First-principles data

Within PBEsol, the (010) CaC2-II surface [C2/c] (6.1 Å thick layer) is found to have an E_vac − E_CBM of 3.2 eV.
the (010) fergusonite YNbO4 surface (10.9 Å thick layer) was studied in HSE06@PBE, where its E_vac − E_CBM equals 2.8 eV.
A 2D form of Al3 Ga1 In2 S2 Se4 was studied in HSE06@PBE (remark: doubtful), where its E_vac − E_CBM equals 3.6 eV.
Within PBEsol, neutral S_Mo in a sheet of molybdenum sulfide MoS2 (36-atom host supercell) is found to have an E_vac − E_CBM of 5.1 eV.
When PbTe (Fm-3m) is measured, the electron affinity is 4.6 eV. the (001) rock-salt PbTe surface [Fm-3m] (9.8 Å thick layer) was studied in PBE, where its E_vac − E_CBM equals 3.7 eV.
Within WC, the (100) ordered AlP0.5As0.5 surface [Pmn2_1] (5.9 Å thick layer) is found to have an E_vac − E_CBM of 5.1 eV.
The (001) facet of silver phosphide AgP2 [P2_1/c] (14.5 Å thick layer) was studied in PBE+D3, where its E_vac − E_CBM equals 5.0 eV.
A 2D form of gallium selenide GaSe was studied in LDA, where its E_vac − E_CBM equals 3.7 eV.
Within r2SCAN, the (110) ordered CdS0.5Se0.5 surface [P4/mmm] (8.3 Å thick layer) is found to have an E_vac − E_CBM of 5.2 eV.
the (11-20) Pb1 S1 Se1 Sn1 surface [R3m] (8.4 Å thick layer) was studied in PBE0@PBE, where its E_vac − E_CBM equals 3.0 eV.
Within LDA, a sheet of WMo2S6 [Cm] (1 layer) is found to have an E_vac − E_CBM of 4.4 eV.
A 2D form of ordered In0.25Ga0.75Te0.5Se0.25S0.25 was studied in PBE+D3(BJ) (remark: doubtful), where its E_vac − E_CBM equals 4.2 eV.